compound; symmetry; case; theory; remark; result
4H-SiC; P63mc; Bi on Si's site, 4H polytype, hexagonal (h) Si site, charge +1, no free-carrier scattering, 1e20 defects/cm³; r²SCAN + T-matrix and Boltzmann transport; "this method missed its lab check on dopants that give free carriers; the defect's scattering is probably a little low"; "lattice thermal conductivity at 300 K (perpendicular to c) 140 W/(m K); lattice thermal conductivity at 300 K (along c) 123 W/(m K)"
acetylacetone dissociation (Hacac* → acac* + H*) on Mo(110); -; Hacac: acetylacetone (enol), acac: acetylacetonate; r²SCAN+rVV10//rev-vdW-DF2; not checked against measurements; reaction energy (each species adsorbed separately) -1.29 eV
gaseous CoBr; -; name: cobalt monobromide; ωB97M-V//ωB97X-D3(BJ); a ground state's spin is unsure; "Co 4s share of the extra electron's orbital in the relaxed anion 70 %; Br 4p share of the extra electron's orbital in the relaxed anion 12 %; share of the extra electron's orbital in the relaxed anion that lies outside the free atoms' occupied shells 14 %; root-mean-square radius of the extra electron's orbital in the relaxed anion 2.2 Å"
gas-phase negative ion formation via e⁻ + TiI4 → TiI3 + I⁻; -; -; B2GP-PLYP-D3(BJ)//ωB97X-D3(BJ); not checked against measurements; thermochemical threshold energy at 0 K 0.16 eV
reaction Ti(N(CH3)2)2(NH)Cl2* → Ti(N(CH3)2)2(HCl)NCl* on N/Ti-terminated TiN(100); -; -; r²SCAN+rVV10//rev-vdW-DF2; this method puts whole depositions too far uphill; reaction energy (each species adsorbed separately) 1.84 eV
individual Cu adatom on W(110) at +1.5% (tensile) in-plane biaxial strain; -; -; DFT-PBEsol; not checked against measurements; hopping diffusion barrier in the easiest direction 0.341 eV
NH3 + Cl → NH2 + HCl reaction with all species adsorbed on Rh(211); -; -; harmonic transition-state theory on optB88-vdW//rev-vdW-DF2; "the same calculation in rev-vdW-DF2 missed its lab check on barriers; only an estimate, as no saddle converged; a reactant or product has no intact minimum"; "log10 of the forward rate constant in s⁻¹ (200 °C, per site at unit coverages) -6.0; log10 of the forward rate constant in s⁻¹ (300 °C, per site at unit coverages) -2.9; log10 of the forward rate constant in s⁻¹ (400 °C, per site at unit coverages) -0.7"
S interstitial defect inside an unsupported 2H-WS2 monolayer with 4% in-plane biaxial tensile strain; -; -; DFT-HSE06; "the same atoms are lower as another defect; not checked against measurements"; "formation energy when neutral (from α-S) 4.80 eV; formation energy when neutral (W-rich) 6.09 eV; formation energy when neutral (S-rich) 4.80 eV"
the gas-phase reaction BFCl2 → BFCl + Cl; -; -; PBE0-D3(BJ); not checked against measurements; "bond dissociation enthalpy at 298 K 497.1 kJ/mol; reaction entropy at 298 K and 1 bar 142 J/(mol K)"
hexagonal La2O3; P-3m1, #164; N interstitial defect (N_i), most stable configuration on the diffusion path; DFT-PBEsol; not checked against measurements; "lowest principal value of the elastic dipole (positive if it expands the crystal) (charge -3, Fermi level at the valence band top) 9.4 eV; middle principal value of the elastic dipole (positive if it expands the crystal) (charge -3, Fermi level at the valence band top) 14.3 eV; highest principal value of the elastic dipole (positive if it expands the crystal) (charge -3, Fermi level at the valence band top) 14.3 eV"
P42/nmc tetragonal Hf0.5Zr0.5O2, In on 12.5% of cation sites, compensating O vacancies on 3.12% of O sites; -; fully relaxed, single Hf14Zr14In4O62 SQS; DFT-r2SCAN; "not checked against measurements; the tetragonal cell has distorted in this method"; "shortest edge of the pseudocubic cell 5.097 Å; middle edge of the pseudocubic cell 5.120 Å; longest edge of the pseudocubic cell 5.192 Å"
amorphous In2O3; -; O atom (bonded to 3 In at 2.10 to 2.12 Å), defect-free, melt-quenched sample 4; r²SCAN with semicore states; "such values missed their lab check; a learned potential made the glass"; quadrupole coupling C_Q of ¹⁷O 4.88 MHz
model native oxide of W: a-WO3, 4.1 OH nm⁻²; -; "reaction O-H* + MoCl5 → O-MoCl4* + HCl at a full inhibitor layer of (dimethylamino)trimethylsilane (bound by SiMe3(NMe2) + H* → SiC3H9* + C2H7N; 2.7 per nm²), less one molecule per cell,, in-plane cell area 1.46 nm², pressure of the gas 10 Pa"; transition-state theory on rev-vdW-DF2//r²SCAN+rVV10; "not checked against measurements; from a constrained structure, not a true saddle; may be too low, as electrons probably enter the slab's coarsely sampled conduction band; one patch of a glass that a learned potential made; with estimated vibrations"; "Arrhenius activation energy of the reaction from the adsorbed state (400 °C) 1.49 eV; log10 of the rate constant of the reaction from the adsorbed state in s⁻¹ (400 °C) 2.1; log10 of the reaction probability per collision (400 °C) -10.6"
Si(111), with one Cl on each top Si atom; -; -; r²SCAN+rVV10; a thin slab's edges, which may be those of its other face; "valence band maximum relative to the vacuum level -5.92 eV; conduction band minimum relative to the vacuum level -4.73 eV"
CoCl⁺ formation from gas-phase CoHCl (e⁻ + CoHCl → CoCl⁺ + H + 2e⁻); -; -; r²SCAN-D4//ωB97X-D3(BJ); not checked against measurements; thermochemical threshold energy at 0 K 11.32 eV
gaseous Si(iBu)F2; -; name: difluoro(isobutyl)silicon; ωB97M-V without VV10//ωB97X-D3(BJ); not checked against measurements; mean static electronic polarizability 11.6 Å³